DFT results

r2SCAN+D3(BJ) gives MgY2HfO6 (space group No. 14) a mean electron effective mass of 1.11 m_e. rVV10 predicts that a 2D slab of indium(III) sulfide (space group No. 36) (N = 2 layers) has a mean electron effective mass of 0.18 m_e. HISS gives InGeS3 (space group No. 162) a mean electron effective mass of 0.22 m_e. TASK predicts that RbMgP (space group No. 129) has a mean electron effective mass of 0.42 m_e. MS-PBEl gives Sr4Bi2O (space group I4/mmm) a mean electron effective mass of 0.21 m_e. HSEsol gives CaSiN2 (space group I-42d) a mean electron effective mass of 1.13 m_e. r2SCAN predicts that BaBiLiSSe2 (space group No. 63) has a mean electron effective mass of 0.30 m_e. r2SCAN gives TaNb3O8F4 (space group Pmm2) (remark: doubtful) a mean electron effective mass of 0.66 m_e.